Computed values

CaP2O4H4 (space group C2/c), neutral Vac_H (site 1 of 2), supercell of 66 atoms; r2SCAN+rVV10; total magnetization of the cell: 1 μB; largest local spin magnetic moment μ_spin: 0.125 μB
CaB2GeO6 (space group R-3), Ga_Ge, on 1 of 4 sublattice sites; r2SCAN; ΔE_sub: 1.8 eV
A15 Nb3Ge (space group Pm-3n), Sc substituting for Ge, 1 in 8; PBEsol; electronic density of states near the Fermi level (within about 0.4 eV): 1.011 states/eV per atom
Y2IrSi2 (space group C2/m), Rh substituting for Ir, 1 in 6; PBEsol; electronic density of states near the Fermi level (within about 0.4 eV): 0.601 states/eV per atom
Sr2MgAl7 (space group P-4m2), Si substituting for Al (site 3 of 5), 1 in 28; r2SCAN; electronic density of states near the Fermi level (within about 0.4 eV): 0.241 states/eV per atom
GaAlPAs (space group P3m1), (11-20) surface, d_slab = 3.9 Å; r2SCAN; valence band maximum below the vacuum level: 5.9 eV
Sb8Se3 (space group C2/m); r2SCAN+D3(BJ); electronic density of states near the Fermi level (within about 0.4 eV): 0.147 states/eV per atom
Nb14PtSn intermetallic (space group Cmmm), neutral Vac_Nb (site 3 of 6), supercell of 32 atoms; HSE06; electronic density of states near the Fermi level (within about 0.4 eV): 0.832 states/eV per atom
K2Cu3Ge5O14 (space group P-1), In_Ge (site 3 of 3), on 1 of 5 sublattice sites; HSE06; calculated ε(lowest unoccupied) − ε(highest occupied): 0.930 eV; total magnetization of the cell: 2 μB; largest local spin magnetic moment μ_spin: 0.754 μB
Pd3NiGa4 intermetallic (space group R3), Zn_Ga (next to 6 Ga, 1 Ni and 6 Pd), 12.5% Zn-doped; r2SCAN; electronic density of states near the Fermi level (within about 0.4 eV): 0.378 states/eV per atom
Ba8Sr3CaN4Bi4 (space group I4/mmm); PBEsol; ΔE_f: -0.9 eV per atom
RuNi4 (space group Immm), (010) surface, 3.5 Å film; BEEF-vdW (remark: doubtful: it includes the strain energy of another functional's geometry); surface energy: 2.3 J/m^2
ScOCl, sheet; HSE06; length of lattice vector a: 3.466 Å; lattice constant b: 3.952 Å; thickness between the outermost atoms: 5.498 Å
barium iridium oxide (Ba2Ir3O9) (space group I23); MACE-MPA-0 (machine-learned potential); ΔE_f: -1.6 eV per atom
D022 TiAl3, Zr_Al (site 1 of 2), on 1 of 27 sublattice sites; r2SCAN+SOC; electronic density of states near the Fermi level (within about 0.4 eV): 0.447 states/eV per atom
Ba3Mg5ZnSb6 (space group P31m); HSE06 (remark: doubtful: it includes the strain energy of another functional's geometry); excess enthalpy over a mechanical mixture of P-3m1 BaZn2Sb2 and P-3m1 BaMg2Sb2: 3.412 meV per atom
zirconium chromium molybdenum phosphide (ZrCrMo5P4) (space group Amm2); PBEsol; density: 7.866 g cm⁻³; mean NN distance: 2.442 Å; length of lattice vector a: 3.259 Å; lattice constant b: 7.398 Å; c-axis length: 13.08 Å; average distance between Cr and its 4 nearest neighbours: 2.394 Å
AgInSe2 (space group R3m), (11-20) surface, 4.3 Å film; HSE06; calculated direct band gap: 2.808 eV; vs experiment: bulk AgInSe2 (chalcopyrite, I-42d): band gap 1.24 eV (direct)
MgTaRuIr (space group F-43m), Al substituting for Mg, 1 in 8; HSE06; calculated widest gap in the density of states around E_F: 0.384 eV; calculated ε(lowest unoccupied) − ε(highest occupied): 0.000 eV
WRh3Al2 (space group P4/mmm); PET-OMat-S (machine-learned potential); c44: 149.4 GPa; ν_H: 0.262; v_L (polycrystal): 6.030 km s⁻¹; polycrystalline shear wave velocity: 3.425 km s⁻¹; θ_D from the mean sound velocity: 471.2 K
vanadium rhenium molybdenum sulfide (V2ReMoS8) (space group Pmm2), neutral Mo_i, supercell of 24 atoms; rVV10; electronic density of states near the Fermi level (within about 0.4 eV): 0.344 states/eV per atom; degree of spin polarisation around E_F: 5.66 %; total magnetization of the cell: 3.793 μB; largest local spin magnetic moment μ_spin: 1.909 μB
barium lutetium oxide (BaLu2O4) (space group I4_1/amd), P_O, on 1 of 16 sublattice sites; MACE-MPA-0 (machine-learned potential); ΔE_sub: 6.1 eV
Zr4Pd4In2BiSb (space group I-4); r2SCAN (remark: doubtful); CBM effective mass: 0.56 m0
cobalt hafnium silicide (Co2HfSi2) (space group I4/mmm), Pt_Co, on 1 of 10 sublattice sites; HSE06; ΔE_sub: -0.6 eV
barium gallium germanide (Ba3Ga2Ge2) (space group Immm), (010) surface, d_slab = 10.0 Å; HSEsol; electronic density of states near the Fermi level (within about 0.2 eV): 0.528 states/eV per atom
Ag5Al7 intermetallic (space group Pm), neutral Vac_Ag (site 3 of 4), supercell of 24 atoms; PBEsol; electronic density of states near the Fermi level (within about 0.4 eV): 0.304 states/eV per atom
tin bismuth telluride (Sn4BiTe5) (space group I4/m), (110) surface, d_slab = 21.1 Å; HSE06; WF: 3.7 eV
FeCoGa intermetallic (space group I4mm), (100) surface, d_slab = 7.1 Å; PBEsol; mean NN distance: 2.358 Å; film thickness (nucleus to nucleus): 5.876 Å; minimum interatomic distance: 2.262 Å
CaBi2TiO6 (space group R3), Hf substituting for Bi (3-fold site), 1 in 6; LDA; total magnetization of the cell: 1 μB; largest local spin magnetic moment μ_spin: 0.270 μB
yttrium zirconium antimonide (Y2ZrSb3) (space group I4/mmm); MACE-MPA-0 (machine-learned potential); lowest ω_opt(Γ) (< 0 if imaginary): 45.37 cm⁻¹
Ti2Fe3Pt4 intermetallic (space group C2/m); EAM (force field); lowest ω_opt(Γ) (< 0 if imaginary): 63.37 cm⁻¹
nickel tantalum selenide (NiTa2Se6) (space group C2/m); PET-OMat-S (machine-learned potential) (remark: doubtful: it includes the strain energy of another functional's geometry); ΔE_f: -0.7 eV per atom